Simulation summary

When AgAuF2 (R-3m) is calculated with r2SCAN meta-GGA, the partial DOS of Ag 4d states at EF per eV and Ag atom is 0.048, the partial DOS of Au 5d states at EF per eV and Au atom is 0.34 and the partial DOS of F 2p states at EF per eV and F atom is 0.055.
When Ba3Ac2PuN6 (C2/m) is calculated with r2SCAN shifted to the HSE06 gap, the long-wavelength index of refraction is 2.92, the electronic part of the relative permittivity (εel) is 8.54, the real refractive index (589 nm) is 3.09, the birefringence in the long-wavelength limit is 0.145, the Δn(589 nm) is 0.550 and the direct-transition absorption onset at α = 1 × 10⁴ cm⁻¹ is 1.01 eV.
When Sc2MgHfN (P4/mmm) is calculated with r2SCAN meta-GGA, the unscreened intraband plasma energy is 3.15 eV, the lowest principal unscreened plasma frequency is 2.95 eV, the energy of the lowest plasmon mode is 15.64 eV, the threshold photon energy ħω_ib for interband absorption is 0.44 eV, the solar absorptance αs (opaque) is 51 % and the luminous transmittance of a 10 nm thick film is 27 %.
When ZrNi (Pmma) is calculated with r2SCAN meta-GGA, the resistivity–mean free path product along the worst axis is 21.0 ×10⁻¹⁶ Ω m².
We ran r2SCAN meta-GGA on Cs3Ta(O2)4 (I-42m) and found that its theoretical minimum vertical band gap in the presence of SOC is 4.04 eV.
When BaTiF6 (R-3) is calculated with r2SCAN meta-GGA, the effective mass of conduction electrons within the a–b plane is 40 m0 and the electron effective mass along c is 24 m0.
We ran r2SCAN+rVV10 on C15H13Cl2N3O5 (Cc) and found that its ⟨V_Bader⟩(C) is 8.5 Å³, its ⟨V_Bader⟩(H) is 5.8 Å³, its ⟨V_Bader⟩(O) is 16.3 Å³, its ⟨V_Bader⟩(N) is 9.9 Å³ and its ⟨V_Bader⟩(Cl) is 29.7 Å³.
When IrAl2 (Pnma) is calculated with r2SCAN meta-GGA, the absorptive part of the interband relative permittivity at 3 eV is 13 and the absorptive part of the interband relative permittivity at 5 eV is 14.
We ran r2SCAN meta-GGA on Y4Zn5Ge6 (Cmc21) and found that its ⟨V_Bader⟩(Y) is 16.0 Å³, its ⟨V_Bader⟩(Zn) is 16.0 Å³ and its ⟨V_Bader⟩(Ge) is 25.7 Å³.
We ran r2SCAN+rVV10 on Y3Zr3RuBi2 (P-62m) and found that its unscreened plasma frequency is 2.33 eV, its rms electron group velocity at EF is 2.61 ×10⁵ m/s, its bulk resistivity × electron mean free path is 25.6 ×10⁻¹⁶ Ω m², its minimum plasma frequency is 1.75 eV, its maximum plasma frequency is 3.18 eV and its ρλ product along the best axis is 14.7 ×10⁻¹⁶ Ω m².
When Mn6C2N (P-31m) is calculated with r2SCAN meta-GGA, the ΔHf is -0.1 eV per atom.
We ran r2SCAN+rVV10 on Ag3CuCl8 (C2/m) and found that its me* is 3.70 m0.
We ran r2SCAN meta-GGA on Ta3Ru4Sn (Pmmm) and found that its number of 5d electrons per tantalum atom in filled states is 3.7, its tantalum 5d band centre (filled states only, Fermi level at zero) is -3.59 eV, its number of 4d electrons per ruthenium atom in filled states is 7.4, its ruthenium 4d band centre (filled states only, Fermi level at zero) is -3.32 eV, its number of 5s electrons per tin atom in filled states is 1.2 and its tin 5s band centre (filled states only, Fermi level at zero) is -9.20 eV.
We ran r2SCAN shifted to the HSE06 gap on Cu6TeSe2 (C2/c) and found that its theoretical absorption threshold measured from the band-gap energy is 0.39 eV, its direct-transition absorption onset at α = 10 × 10⁴ cm⁻¹ is 1.44 eV, its α at 589 nm (direct transitions only) is 39 per μm and its ideal PCE at 0.5 μm absorber thickness (direct transitions only) is 13.2 %.
When Au4Sb (I4/m) is calculated with r2SCAN meta-GGA, the resistivity–mean free path product along the worst axis is 16.1 ×10⁻¹⁶ Ω m².
When Tl3Mg2ZnF9 (P-3m1) is calculated with r2SCAN shifted to the HSE06 gap, the long-wavelength index of refraction is 1.79, the electronic part of the relative permittivity (εel) is 3.19, the real refractive index (589 nm) is 1.82, the birefringence in the long-wavelength limit is 0.000, the Δn(589 nm) is 0.000 and the Abbe's number is 34.